At the optPBE-vdW level, Fe₅Ge (P3̄m1) shows a total magnetic moment per atom of 1.8 Bohr magnetons per atom.
At the v2-sregTM level, Co2FePb (Fm-3m) shows a total magnetic moment per atom of 1.5 Bohr magnetons per atom.
At the GGA-PBEsol level, CaLi₂AlS₄ (I4̄2m) (remark: without LO-TO splitting) shows a highest Γ-point phonon frequency of 435 cm^-1.
At the PET-OMAD-S (machine-learned potential) level, Ba2AlGeP (P21/m) shows a bulk modulus B of 34 GPa.